r2SCAN run on Sc6GeTe5 (C2/m) (remark: metallic, and in good metals electrons carry most of the heat) finished: bulk modulus divided by modulus of rigidity = 1.72, longitudinal wave speed c_L = 4.60 km/s, transverse acoustic velocity = 2.63 km/s, mean sound speed = 2.92 km/s, θ_Debye = 298 K, minimum lattice thermal conductivity κ_min = 0.64 W/(m·K)